Computed values

Crystal, Symmetry, System, Functional, Remark, Result
ZrNi2Si2, "I4/mmm, #139", "Li-for-Si substitution, site fraction 1/10", PBEsol, -, N(E) within ~0.4 eV of E_F 0.642 states/eV per atom
sylvanite (AuAgTe4), -, "neutral vacancy on the Ag sublattice, relative to the pure elements, supercell of 24 atoms", PBEsol+D3(BJ), doubtful: it includes the strain energy of another functional's geometry, defect formation energy 0.90 eV
Ta2W3Mo2, -, "(10-11) surface slab, slab thickness of about 11 Å, surface indexed in the ordered cell", LDA, -, N(E) within ~0.2 eV of E_F 0.723 states/eV per atom
Cr2Co(1 1 0) slab, "I4/mmm, #139", 8.5 Å slab, HSE12, doubtful: it includes the strain energy of another functional's geometry, surface energy σ 3.67 J/m^2
Ca2In2Bi3, C2/m, "(100) surface, 8.1 Å film", HSE03, -, work function Φ 3.79 eV
ordered Mg2.5Zn0.5Ga, "P63/mmc, #194", "Au-for-Mg substitution (4-fold site), site fraction 1/30", r2SCAN, -, mean distance between the dopant and its 4 nearest neighbours 2.736 angstrom; relative change in volume per atom -0.332 %
BaPt2P3, "P21/c, #14", "Pd-for-Pt substitution (site 1 of 3), site fraction 1/8", BEEF-vdW, doubtful: it includes the strain energy of another functional's geometry, substitution energy E_sub 0.56 eV
Y9In3O2, "P-3m1, #164", "neutral vacancy on the Y sublattice (14-fold site), relative to the pure elements, supercell of 28 atoms", PBEsol, -, defect formation energy 1.43 eV
HfTa4C2N2, "C2/m, #12", -, PET-OMAD-S (machine-learned potential), -, polycrystalline shear modulus in the Voigt-Reuss-Hill approximation 134.2 GPa; polycrystalline Young's modulus (Hill) 341.9 GPa; ω_max(Γ) of the simulation cell 687.9 1/cm; mixing enthalpy with respect to I4/m HfTa4N4 and I4/m HfTa4C4 11.07 meV atom⁻¹; Poisson's ratio ν_H in the Hill approximation 0.274; polycrystalline longitudinal sound velocity 5.388 km/s
Nb3C2, "R-3c, #167", "neutral H in an interstitial position, cell size N_atoms = 40", r2SCAN+SOC, -, N(E) within ~0.4 eV of E_F 0.411 states/eV per atom
BaRhCu2, R-3m, -, r2SCAN, -, volume per atom 21.6 Å3/atom
Nb2CrMn, "P4/mmm, #123", -, BEEF-vdW, -, N(E) within ~0.4 eV of E_F 0.751 states/eV per atom
Rb2CaBr4, "C2/m, #12", -, HISS, -, computed E_g (direct) 5.849 eV
InGa2As3, "Pmm2, #25", "Al-for-Ga substitution (site 2 of 3), site fraction 1/8", r2SCAN, -, lattice parameter a 4.105 angstrom; b-axis length 12.34 angstrom; unit-cell edge length c 5.821 angstrom; mean distance between the dopant and its 4 nearest neighbours 2.468 angstrom; relative change in volume per atom 0.115 %
EuIrPt, Imma, -, mBEEF, -, N(E) within ~0.4 eV of E_F 2.251 states/eV per atom; electron spin polarization in an energy window around E_F 80.39 %; largest atomic spin magnetic moment 6.632 Bohr magnetons
ordered InP0.625Sb0.375, "Cm, #8", "neutral Sb-on-P antisite defect (site 1 of 5), relative to the pure elements, supercell of 32 atoms", PBEsol, -, defect formation energy 0.46 eV